When orthorhombic ZrFe4SiGe (Cmmm, #65) is calculated with PBEsol, the bulk modulus B_0 is 209 GPa.